compound, space group, method, result
RbSr2AtO6, R-3, r2SCAN shifted to the HSE06 gap, direct absorption onset at α = 1 μm⁻¹ 3.50 eV; calculated absorption onset relative to the band gap 0.53 eV; direct absorption onset at α = 10 μm⁻¹ 4.15 eV; direct absorption coefficient at 589 nm 0.00 per μm; maximum theoretical PV efficiency for a 0.5-micrometer-thick absorber (direct absorption only) 1.2 %
tetragonal GaIr4Nb5, No. 123, r2SCAN meta-GGA, interband ε2 at 3 eV 24; interband ε2 at 5 eV 14
trigonal Cl6LiNpSn, No. 163, r2SCAN+rVV10, ab-plane effective electron mass 41 m₀; me*[001] 42 m₀
hexagonal AuCdLa, No. 189, r2SCAN meta-GGA, average Bader charge of La 1.51 e; average Bader charge of Au -1.36 e; average Bader charge of Cd -0.15 e
tetragonal CaIrSn5, No. 123, r2SCAN meta-GGA, Fermi-level density of states 0.32 per eV per atom
monoclinic Nd[B(OH)4](SO4)·2H2O, No. 11, r2SCAN+rVV10, hole density-of-states effective mass 13 m₀; effective valence band density of states (300 K) 1.2e+21 cm^-3; splitting of the top two valence bands 0.00 eV
La2PdAu2, C2/m, r2SCAN meta-GGA, Fermi-level density of states 0.56 per eV per atom
monoclinic Ba2CeNaSe4, No. 10, r2SCAN+rVV10 shifted to the HSE06 gap, zero-frequency electronic refractive index 2.17; high-frequency dielectric constant 4.72; refractive index at 589 nm 2.27; zero-frequency electronic birefringence Δn(0) 0.071; double refraction for 589 nm light 0.092; direct absorption onset at α = 1 μm⁻¹ 3.70 eV
hexagonal PSb2Zr6, No. 189, r2SCAN meta-GGA, shortest Zr–P distance 2.66 angstrom; shortest Zr–Sb distance 2.94 angstrom
CrPt2Au, P4/mmm, r2SCAN meta-GGA, volume 15 Å3/atom
cubic AgF12Rb4Zn3, No. 229, r2SCAN meta-GGA, net magnetization 0.1 μ_B/atom
monoclinic C10H12Br4O, No. 4, r2SCAN+rVV10, m*_DOS (electrons) 9.0 m₀; effective density of states for electrons at T = 300 K 6.8e+20 cm^-3; ΔE to next CB 0.00 eV; hole eff. mass 6.8 m₀; hole density-of-states effective mass 4.7 m₀; effective valence band density of states (300 K) 2.5e+20 cm^-3
triclinic Cl8CsFe2Mg, No. 2, HSE06 hybrid DFT, largest magnitude of the magnetisation integrated over one Fe-centred atomic sphere 3.92 μ_B; largest magnitude of the magnetisation integrated over one Cl-centred atomic sphere 0.18 μ_B
orthorhombic Ag2InS4Y, No. 74, r2SCAN + spin-orbit coupling, valence-band spin splitting 0.00 meV; linear spin-splitting coefficient for holes 0.00 eV Å; conduction-band spin splitting Δc 0.00 meV; spin-splitting strength α in the conduction band 0.00 eV Å
monoclinic C8H16Cl2S2Se, No. 15, r2SCAN+rVV10, occupation n_2p per C atom 3.2; occupation n_1s per H atom 0.7; barycentre of the filled part of the H 1s band referenced to the valence band edge Ev -5.57 eV; occupation n_4p per Se atom 3.7; occupation n_3p per S atom 3.9; occupation n_3p per Cl atom 5.5
hexagonal PPt2Te2, No. 194, r2SCAN+rVV10, calculated bandgap 0.0 eV
triclinic Au7Ga5, No. 2, r2SCAN meta-GGA, width of the photon-energy range with hyperbolic dispersion 0.00 eV; average interband ε₂ between 800 and 2500 nm 64
orthorhombic Au5Ni, No. 65, r2SCAN meta-GGA, partial DOS of Ni 3d states at EF per eV and Ni atom 1.22; partial DOS of Au 5d states at EF per eV and Au atom 0.10
orthorhombic Ag3Ga2Mg, No. 65, r2SCAN meta-GGA, free-carrier plasma frequency 7.55 eV; RMS Fermi velocity 11.4 ×10⁵ m/s; ρλ 10.2 ×10⁻¹⁶ Ω m²; minimum plasma energy ħω_p 7.24 eV; largest principal value of ωp 7.82 eV; ρ0λ along the best axis 9.63 ×10⁻¹⁶ Ω m²
orthorhombic CoNpS3Tl, No. 63, r2SCAN meta-GGA, volume 24 Å3/atom
monoclinic Na2Ru(NO)(NO2)4(OH)·2H2O, No. 12, r2SCAN shifted to the HSE06 gap, refractive index at 13° from [001] at a wavelength of 589 nm 1.72; index of refraction for b-polarized light (589 nm) 1.74; principal refractive index at 589 nm (44° from a) 2.18
Ta4W3Mo4, C2/m, r2SCAN meta-GGA, occupation n_5d per Ta atom 4.0; occupied Ta 5d band center relative to the Fermi level -2.22 eV; occupation n_5d per W atom 4.9; occupied W 5d band center relative to the Fermi level -2.50 eV; occupation n_4d per Mo atom 5.2; occupied Mo 4d band center relative to the Fermi level -2.44 eV
rhombohedral AgAu4InMg2, No. 166, r2SCAN meta-GGA, G-modulus 17.0 GPa; Young's modulus E 48.4 GPa; Poisson ratio 0.42; ρ 12.2 g/cm3; B 104 GPa; universal anisotropy 41
orthorhombic ordered Ga1.5Al0.5Br3, No. 36, r2SCAN+rVV10, volume 32 Å3/atom
cubic AgBiFr2I6, No. 225, r2SCAN shifted to the HSE06 gap + spin-orbit coupling, direct absorption coefficient at 589 nm 22 per μm; maximum theoretical PV efficiency for a 0.5-micrometer-thick absorber (direct absorption only) 13.6 %
orthorhombic AsNbRu, No. 62, r2SCAN meta-GGA, real permittivity ε′ at 633 nm 8.4; ε″(633 nm) 29
triclinic C26H30Cl2F2N4O2Pd, No. 2, r2SCAN+rVV10, hydrostatic pressure coefficient of the energy gap -10.8 meV/GPa; calculated dE_g/d ln V 0.13 eV; calculated dE_g^dir/d ln V 0.05 eV; B 11.8 GPa
Rh2IrGa4, Cmmm, r2SCAN meta-GGA, ρ × λ (worst axis) 27.6 ×10⁻¹⁶ Ω m²
tetragonal Cu3Ge4IrY2, No. 115, r2SCAN meta-GGA, R(450 nm) 53 %; R(550 nm) 50 %; R(633 nm) 54 %; R(650 nm) 55 %
CrP2O6, C2/c, r2SCAN+U, average Bader volume per Cr atom 16.9 Å^3; average Bader volume per P atom 2.9 Å^3; average Bader volume per O atom 17.4 Å^3
Ag6ZnIn2, P42/mnm, r2SCAN meta-GGA, average Bader charge of Ag -0.16 e; average Bader charge of Zn 0.17 e; average Bader charge of In 0.39 e
tetragonal TeZr, No. 129, HSE06 hybrid DFT, bandgap calculated with spin–orbit coupling (SOC) 0.00 eV